DFT results

* GaAc$_3$O$_6$ [Cmc2$_1$, No. 36]: DFT (r2SCAN) magnetization M 0.0 Bohr magnetons per atom
* MnCsI$_3$ [P6$_3$/mmc, No. 194]: r2SCAN+U magnetization M 0.0 Bohr magnetons per atom
* brannerite-type V$_2$MgO$_6$: r2SCAN+rVV10 magnetization M 0.0 Bohr magnetons per atom
* TaHg$_2$OF$_4$ [P$\bar{1}$, No. 2]: r2SCAN+rVV10 magnetization M 0.0 Bohr magnetons per atom
* AlRbSi$_2$O$_6$ [C222$_1$, No. 20]: DFT (r2SCAN) magnetization M 0.0 Bohr magnetons per atom
* BaBC$_4$N$_4$ [C2/m, No. 12]: DFT (r2SCAN) magnetization M 0.0 Bohr magnetons per atom
* K$_2$NO$_2$I [Cm, No. 8]: DFT (r2SCAN) magnetization M 0.0 Bohr magnetons per atom
* CaSrN [P$\bar{3}$m1, No. 164]: DFT (r2SCAN) magnetization M 0.0 Bohr magnetons per atom
* In$_2$SrP$_2$ [P6$_3$/mmc, No. 194]: r2SCAN+rVV10 magnetization M 0.0 Bohr magnetons per atom
* GaAuMg$_2$ [Fm$\bar{3}$m, No. 225]: DFT (r2SCAN) magnetization M 0.0 Bohr magnetons per atom
* PdP$_4$S$_3$ [I$\bar{4}$3m, No. 217]: r2SCAN+rVV10 magnetization M 0.0 Bohr magnetons per atom
* Tl$_2$LiNaS$_4$ [I$\bar{4}$m2, No. 119]: DFT (r2SCAN) magnetization M 0.0 Bohr magnetons per atom
* TlGeIBr$_2$ [Cm, No. 8]: optB86b-vdW magnetization M 0.0 Bohr magnetons per atom
* wurtzite MnO: DFT (r2SCAN) magnetization M 0.0 Bohr magnetons per atom
* InLiGeTe$_4$ [I$\bar{4}$, No. 82]: r2SCAN+rVV10 magnetization M 0.0 Bohr magnetons per atom
* ZnLiI$_5$ [C2, No. 5]: DFT (r2SCAN) magnetization M 0.0 Bohr magnetons per atom